Calculated properties

A sheet of BN (space group P-6m2) (2 layers) was studied in revPBE (remark: doubtful), where its ionization potential equals 5.75 eV.
A sheet of PbSb2Te4 (space group R-3m) (2 layers) was studied in r²SCAN, where its ionization potential equals 4.82 eV.